According to DFT-r2SCAN, La<sub>2</sub>OSeF<sub>2</sub> in #176 (at 600 K) has a cutoff frequency for 50% of the phonon heat transport of 53 cm⁻¹ and a cutoff frequency for 90% of the phonon heat transport of 129 cm⁻¹.
According to r2SCAN+rVV10, stannous phosphite (SnHPO<sub>3</sub>) in #9 (at 300 K) has a cutoff frequency for 50% of the phonon heat transport of 37 cm⁻¹ and a cutoff frequency for 90% of the phonon heat transport of 86 cm⁻¹.
According to DFT-r2SCAN, barium bromide phosphate (Ba<sub>5</sub>(PO<sub>4</sub>)<sub>3</sub>Br) in #176 (at 300 K) has a cutoff frequency for 50% of the phonon heat transport of 36 cm⁻¹ and a cutoff frequency for 90% of the phonon heat transport of 98 cm⁻¹.
At the r2SCAN+rVV10 level, Sm3Au3Bi4 in I-43d (at 300 K) shows a cutoff frequency for 50% of the phonon heat transport of 24 cm⁻¹ and a cutoff frequency for 90% of the phonon heat transport of 58 cm⁻¹.
At the r2SCAN+rVV10 level, Y<sub>3</sub>In<sub>3</sub>HfSe<sub>8</sub> in #166 (at 300 K) shows a cutoff frequency for 50% of the phonon heat transport of 33 cm⁻¹ and a cutoff frequency for 90% of the phonon heat transport of 165 cm⁻¹.
According to DFT-r2SCAN, cesium metaniobate (CsNbO<sub>3</sub>) in #14 (at 600 K) has a cutoff frequency for 50% of the phonon heat transport of 59 cm⁻¹ and a cutoff frequency for 90% of the phonon heat transport of 639 cm⁻¹.
According to r2SCAN+U, BiCrTeO<sub>6</sub> in #163 (at 600 K) has a cutoff frequency for 50% of the phonon heat transport of 68 cm⁻¹ and a cutoff frequency for 90% of the phonon heat transport of 339 cm⁻¹.
According to DFT-r2SCAN, MgZnPtO4 in Imma (at 600 K) has a cutoff frequency for 50% of the phonon heat transport of 67 cm⁻¹ and a cutoff frequency for 90% of the phonon heat transport of 196 cm⁻¹.
At the DFT-r2SCAN level, baddeleyite-type NbON in P21/c (at 600 K) shows a cutoff frequency for 50% of the phonon heat transport of 109 cm⁻¹ and a cutoff frequency for 90% of the phonon heat transport of 324 cm⁻¹.
At the r2SCAN+rVV10 level, WMoSe<sub>2</sub>S<sub>2</sub> in #156 (at 600 K) shows a cutoff frequency for 50% of the phonon heat transport of 91 cm⁻¹ and a cutoff frequency for 90% of the phonon heat transport of 141 cm⁻¹.
According to DFT-r2SCAN, SrCuScSe<sub>3</sub> in #63 (at 300 K) has a cutoff frequency for 50% of the phonon heat transport of 44 cm⁻¹ and a cutoff frequency for 90% of the phonon heat transport of 143 cm⁻¹.
According to DFT-r2SCAN, monopotassium phosphate (KH<sub>2</sub>PO<sub>4</sub>) in #43 (at 300 K) has a cutoff frequency for 50% of the phonon heat transport of 54 cm⁻¹ and a cutoff frequency for 90% of the phonon heat transport of 166 cm⁻¹.